First-principles data

- sodium erbium oxide (NaErO₂) (space group R3̄m): r²SCAN O quadrupolar coupling magnitude 0.216 MHz, highest NQR transition frequency for O 0.065 MHz
- intermetallic BaCaGa₂Al₂ (space group P3̄m1): r²SCAN minimum gallium–aluminum bond distance d_min 2.54 Å, minimum calcium–gallium bond distance d_min 3.31 Å, minimum barium–aluminum bond distance d_min 3.64 Å
- potassium mercury bromide (K₂HgBr₄) (space group Pbam): HSE calculated smallest valence-to-conduction band separation at the same k-point 3.17 eV, calculated SOC-corrected band gap 2.87 eV, calculated SOC-corrected minimum direct gap 3.10 eV
- CaAlSi (space group P63/mmc): r²SCAN (ρλ)_max (worst transport axis) 37.7 ×10⁻¹⁶ Ω m²
- intermetallic Y₂TaNi₉ (space group P4/mmm): r²SCAN 400–700 nm absorption cross section per volume of a sphere in water in the small-particle limit 8.8 μm²/μm³, 700–1350 nm absorption cross section per volume of a sphere in water in the small-particle limit 2.0 μm²/μm³
- Pb4Ga4GeS12 (space group P-421c): r²SCAN number of 4s electrons per germanium atom in filled states 1.2, barycentre of the filled part of the Ge 4s band referenced to the valence band edge E_v -9.70 eV, number of 4p electrons per germanium atom in filled states 2.2, number of 3p electrons per sulfur atom in filled states 4.6, barycentre of the filled part of the S 3p band referenced to the valence band edge E_v -1.93 eV
- C₁₀H₈F₂O₂ (space group P1̄): r2SCAN+rVV10 shifted to the HSE06 gap long-wavelength refractive index 1.63, ion-clamped dielectric constant 2.67, optical constant n at 589 nm 1.65, Δn (long-wavelength limit) 0.094, optical birefringence at 589 nm 0.100, Abbe's number 64
- erbium aluminum silicide (Er₂AlSi₂) (space group Immm): r²SCAN number of 5d electrons per erbium atom in filled states 2.3, occupied Er 5d band center relative to the Fermi level -2.15 eV, number of 3p electrons per aluminum atom in filled states 2.2, occupied Al 3p band center relative to the Fermi level -3.48 eV, number of 3p electrons per silicon atom in filled states 3.0, occupied Si 3p band center relative to the Fermi level -3.08 eV
- barium platinum phosphide (BaPt₂P) (space group I4₁/amd): r2SCAN+rVV10 C11 156 GPa, C12 37.7 GPa, C13 72.5 GPa, C33 223 GPa, C44 13.3 GPa, C66 8.0 GPa
- potassium cerium indium bromide (KCeIn₂Br₆) (space group R3): r2SCAN+U shifted to the HSE06 gap absorption threshold for vertical transitions at α = 1 μm⁻¹ 4.37 eV, calculated E_onset − E_g 0.44 eV, absorption threshold for vertical transitions at α = 10 μm⁻¹ 5.67 eV, direct-transition absorption coefficient α(589 nm) 0.00 per μm, ideal solar conversion efficiency of a 0.5 micron thick PV cell without phonon-assisted absorption 0.0 %
- silver copper chloride (AgCuCl₄) (space group C2/c): HSE maximum absolute site-projected moment within Cu spheres 0.65 Bohr magnetons, maximum absolute site-projected moment within Ag spheres 0.39 Bohr magnetons, maximum absolute site-projected moment within Cl spheres 0.20 Bohr magnetons
- CeIrSi3 (space group I4mm): r²SCAN total magnetic moment per atom 0.00 μB per atom
- intermetallic MoAl₅ (space group P6₃22): r²SCAN (ρλ)_max (worst transport axis) 28.1 ×10⁻¹⁶ Ω m²
- rubidium silver neptunium sulfide (Rb₃AgNp₂S₆) (space group C2/m): r2SCAN+rVV10 total magnetic moment per atom 0.00 μB per atom
- Rb3PaS8 (space group I-42m): r2SCAN+rVV10 pressure coefficient of the band gap dE_g/dP -6.2 meV/GPa, calculated band-gap deformation potential dE_g/d ln V 0.13 eV, calculated derivative of the smallest direct gap with respect to ln V 0.18 eV, bulk modulus B 21.6 GPa
- intermetallic LaHfRh (space group P4/nmm): r²SCAN Fermi-level density of states 0.99 per eV per atom